Calculations on P on Al's site at the coherent twin boundary on (111) in Al (Fm-3m) (relative to its site in the bulk) with PBEsol on rescaled r2SCAN geometries (VASP) (remark: not checked against measurements; a lower structure may be missing) yield an E_seg (hexagonal stacking, 0.0 Å from the fault midplane) of -0.051 eV and a segregation energy in a cubic-stacked layer 2.3 Å from the fault centre of -0.054 eV. With LAK on r2SCAN geometries, we obtain for an O atom (bonded to 1 In, 1 Ga and 1 Zn; 3.07 Å from the defect) at interstitial H (charge -1; as H on metal; nearest metals Zn at 1.6 Å, Zn at 1.8 Å, In at 2.7 Å, Zn at 3.2 Å and Zn at 3.6 Å) in amorphous InGaZnO4 (cooled at 270 K/ps) (remark: such values missed their lab check; a learned potential made the glass; the structure isn't a minimum in HSE06; usually not the lowest form at this charge) a C_Q (e²qQ/h) of ¹⁷O of 4.03 MHz. With DFT-PBEsol, we obtain for a substitutional indium impurity adjacent to a lattice vacancy (In_Mo–Va_Mo) in molybdenum (#229) (ground-state configuration along the migration path) (remark: this method missed its lab check) a relaxation volume of -2.4 Å3. With ωB97X-D3(BJ), we obtain for gaseous Ti(SiBrCl2)Br3 a permanent dipole moment of 1.63 D. Calculations on the reaction O-H* + Ta(NtBu)(NMe2)3 → O-Ta(NHtBu)(NMe2)3* (Ta(NtBu)(NMe2)3 = (tert-butylimido)tris(dimethylamido)tantalum) at a full inhibitor layer of (dimethylamino)trimethylsilane (bound by SiMe3(NMe2) + H* → SiC3H9* + C2H7N; 0.7 per nm²) on methylated amorphous SiO2 with 2.8 Si-CH3/nm² and 1.4 OH/nm² (model of SiOCH) (supercell area of 1.45 nm²) with ωB97M-V//r2SCAN+rVV10 (remark: not checked against measurements; one patch of a glass that a learned potential made; the slab may have a lower form) yield an apparent activation energy relative to the separated reactants of 0.01 eV, a surface reaction barrier starting from the adsorbed state of 1.08 eV, a change in transition-state energy due to the inhibitor (inhibited − uninhibited, most favorable site on each) of 0.76 eV and an energy of the adsorbed products relative to the separated reactants of -1.60 eV. Calculations on titanium-doped HfO2, monoclinic P21/c polymorph, 12.5% cation-site doping (in-plane lattice fixed to the polar phase's (001) plane at -2% biaxial strain, most stable orientation of this phase, one Hf28Ti4O64 special quasirandom structure) with DFT-PBEsol (remark: not checked against measurements) yield a min(apc, bpc, cpc) of 4.878 Å, an intermediate pseudocubic lattice constant of 5.104 Å and a max(apc, bpc, cpc) of 5.312 Å. With PBEsol on HSE06 geometries, we obtain for the mean line of the regular O atoms inside the amorphous InGaZnO4 in a stack of amorphous HfO2/amorphous InGaZnO4 heterostructure (remark: one small model of the interface) a standard deviation of per-atom O 1s shifts in the initial-state approximation of 0.35 eV. With harmonic transition-state theory on RPBE//rev-vdW-DF2, we obtain for the surface reaction RuCl2* + H* → RuCl* + HCl* on the Ru/Si-terminated (110) surface of CsCl-type RuSi a log10(kf/s⁻¹) at 200 °C, per site at unit coverages of -2.3, a log10(kf/s⁻¹) at 300 °C, per site at unit coverages of 0.5, a log10(kf/s⁻¹) at 400 °C, per site at unit coverages of 2.4 and a log10 of the reverse reaction rate per site in s⁻¹ at unit coverages and 300 °C of 7.5. Calculations on the gas-phase dissociation Mo(CO)(NO)⁻ → Mo(CO) + NO⁻ with ωB97M-V//ωB97X-D3(BJ) (remark: not checked against measurements; unsure, as CCSD(T) disagrees; the double hybrid and the other functionals disagree; spin-contaminated) yield a dissociation energy at 0 K of 3.62 eV. With PBEsol + Boltzmann transport with a constant mean free path, we obtain for SrAuSi3 (I4mm) (r2SCAN structure) (remark: not checked against measurements) a transverse ordinary magnetoresistance Δρ/ρ0 (three-axis mean, B × mean free path = 100 T·nm) of 1.8 %, a transverse ordinary magnetoresistance Δρ/ρ0 (three-axis mean, B × mean free path = 1000 T·nm) of 26 %, a longitudinal orbital magnetoresistance Δρ/ρ at Bℓ = 100 T nm, averaged over three axes of 1.0 % and a longitudinal orbital magnetoresistance Δρ/ρ at Bℓ = 1000 T nm, averaged over three axes of 7.6 %. With DFT (LDA), we obtain for wurtzite-structure AlN containing 12.5 at.% zinc and 12.5 at.% tin relative to total cations (zero stress, one Al36Zn6Sn6N48 special quasirandom structure (SQS)) a static relative permittivity εr normal to c at constant strain of 9.27 and an ε33^S (static) of 11.00. Calculations on interstitial W in diamond cubic Si (Fd-3m) (charge +1, spin 1/2, about C3v symmetry, nucleus: W with 10 Si at 2.43 to 2.79 Å, part of the defect and with the most spin) with PBEsol on HSE06 geometries (remark: transition-metal guests' couplings missed their lab check; sensitive to the k-mesh; rough, as it's sensitive to the k-mesh; the orbital term is left out, and may be large; the isotropic part lacks core polarization) yield an anisotropic ¹⁸³W hyperfine coupling constant b (A∥ = a + 2b) of 3.45 MHz.